Calculated properties

pristine Ni(111), surface Ni atom (bonded to 9 Ni, and to N of the adsorbate; 0.1 Å above the adsorbate-free surface's top heavy atom; one of 4 alike) beside the adsorbed product of the step N2H4 → NH2* + NH2* (N2H4 dissociates at its N-N bond), coverage = 1.20/nm2 / PBEsol ΔSCF on r2SCAN+rVV10 geometries (remark: its calibration, in a metal, may not carry over; the product may have lower forms; about the mean of a spin-split line) / core-level Ni 2p3/2 binding energy (from the Fermi level, calibrated to one measured line): 852.19 eV